Simulation summary

According to DFT-r2SCAN, CaLa2RhS6 (R-3) has a N(E) within ~0.4 eV of EF of 0.635 states/eV per atom.
According to DFT-HSE06, La3MnInS7 (P63) (remark: not the ground state) has a magnetic moment per atom of 0.42 μB per atom.
According to DFT-r2SCAN, Hf3TiGa2Si4 (Cm) has a N(E) within ~0.4 eV of EF of 0.423 states/eV per atom and a mixing enthalpy with respect to Immm Hf2GaSi2 and Immm Ti2GaSi2 of 9.089 meV atom⁻¹.
According to HISS, a (010)-oriented Y4AlCl5 surface (C2/m) (7.5 Å thick film) has a calculated band gap of 0.36 eV.
According to DFT-PBEsol, a (010)-oriented Ta2VO6 surface (C2/m) (7.4 Å thick film) has an electron affinity of 2.88 eV.
According to DFT-HSE06, a (001) film of MgY2Se3 (about 9 Å thick (on the ordered crystal's own axes)) has a calculated band gap of 0.00 eV.
According to optB88-vdW, a (10-11) slab of Ba2Sr7 (approximately 10 Å thick, {811} in cubic notation) has a N(E) within ~0.2 eV of EF of 1.366 states/eV per atom.
According to HSE06+D3(BJ), a sheet of Fe3GeTe2 (P63/mmc) (1 layer) has a N(E) within ~0.2 eV of EF of 0.241 states/eV per atom, a spin polarization near the Fermi level of -1.59 % and a maximum local spin moment of 3.175 μ_B.
According to DFT-r2SCAN, the (100) surface of ZrAg5 (C2/m) (13.1 Å film) has a work function Φ of 4.35 eV.
At the PBEsol+SOC level, SmPt2Ge2 (P4/nmm) shows a magnetic moment per atom of 1.14 μB per atom.
At the vdW-DF2 level, Hf4CN (I41md) shows a N(E) within ~0.4 eV of EF of 0.513 states/eV per atom.
According to DFT-PBEsol, Zr6RuTeSe (P-6) has a K0 of 129 GPa.
At the DFT-r2SCAN level, an Au substitutional on Rh (Au_Rh) in IrRh3 (Pm-3m) (1 out of 24) shows a N(E) within ~0.4 eV of EF of 1.221 states/eV per atom.
At the rigid-ion Morse (force field) level, Sr2Co3O5 (Immm) shows a mean atomic volume of 13.1 Å³ per atom.
At the vdW-DF-cx level, YCu6Ga6 (C2/m) shows a N(E) within ~0.4 eV of EF of 0.263 states/eV per atom.
At the DFT-r2SCAN level, BaAu2GaSi (Cmme) shows a N(E) within ~0.4 eV of EF of 0.472 states/eV per atom.
According to DFT-PBEsol, a (10-10)-oriented Nb3W2Mo4 surface (P-3m1) (11.7 Å thick film) (remark: doubtful) has a N(E) within ~0.2 eV of EF of 0.744 states/eV per atom.
At the rev-vdW-DF2 level, an isolated sheet of In3Ga3Se4Te2 (Cm) (1L) shows a directionally averaged hole effective mass (harmonic mean) of 0.268 mₑ.
At the DFT-HSE06 level, a (0001) slab of NiCu2Al2 (thickness ≈ 10 Å, indices referred to the ordered cell, Mg substituted for the outermost Al) shows a magnetic moment per atom of 0.19 μB per atom.
At the ωB97X level, K2Cu2GeS4 (P2/c) shows a calculated widest gap in the density of states around EF of 7.609 eV and a calculated electronic gap between occupied and empty levels of 7.609 eV. Experiment gives K2Cu2GeS4 (monoclinic) a band gap of 2.3 eV (single crystal).
According to DFT-r2SCAN, a neutral N interstitial in Ca3Ag2Al9 (C2/m) (28-atom cell) has a N(E) within ~0.4 eV of EF of 0.244 states/eV per atom.
According to DFT-r2SCAN, a Nb substitutional on Mo (Nb_Mo) (6-fold site) in ordered W0.5Mo4.5Ge3 (C2) (1 out of 18) has a N(E) within ~0.4 eV of EF of 0.621 states/eV per atom.
According to DFT-PBEsol, a (110) film of MnFeAl2 (about 8 Å thick) has a magnetic moment per atom of 0.94 μB per atom.
At the DFT-HSE06 level, an isolated sheet of TiMn2S6 (C2/m) (2-layer) (remark: doubtful: the k-points may have missed a band edge, or a crossing of bands) shows a calculated band gap of 0.66 eV.